DFT results

r²SCAN+rVV10 run on AlSb [F-43m], Ca on Al's site finished: distance from the Ca atom to its nearest neighbour, Sb (charge +1) = 3.02 Å, displacement of the Ca atom from the lattice site (charge +1) = 1.27 Å, distance from the Ca atom to its nearest neighbour, Sb (charge 0) = 2.93 Å, displacement of the Ca atom from the lattice site (charge 0) = 0.99 Å, distance from the Ca atom to its nearest neighbour, Sb (charge -1) = 2.88 Å, displacement of the Ca atom from the lattice site (charge -1) = 0.75 Å